DFT results

Ca2OTe (P4/mmm)
functional: r2SCAN meta-GGA
remark: doubtful: the cell and its end members may not have kept one structure
mixing enthalpy with respect to Fm-3m CaO and Fm-3m CaTe: 725.9 meV atom⁻¹